Calculated properties

At the MACE-MPA-0 (machine-learned potential) level, ordered Si₀.₅Ge₀.₂Sn₀.₃ (R3m, #160) shows an isotropic shear modulus μ (Hill approximation) of 26.76 GPa, a Young's modulus (Voigt–Reuss–Hill average) of 71.07 GPa, a C11 of 107.1 GPa, a C12 of 51.41 GPa, a C13 of 46.05 GPa and a C33 of 118.7 GPa.
At the PW91 level, the (010) Cu₂KRbO₄ surface (Amm2, #38) (4.7 Å film) (remark: doubtful: it includes the strain energy of another functional's geometry) shows a surface energy γ of 0.26 J m⁻².
At the hybrid DFT (HSE06) level, v_S⁰ in a sheet of WS₂ (36-atom cell) shows an electron affinity of 4.21 eV.
According to DFT (r2SCAN), Mo₂Ca₂Sr₃BaO₁₂ (P4̄m2, #115) (remark: doubtful: the cell and its end members may not have kept one structure) has a ΔE_mix vs. Fm3̄m Ba₂CaMoO₆ and Fm3̄m Sr₂CaMoO₆ of 1.172 meV per atom.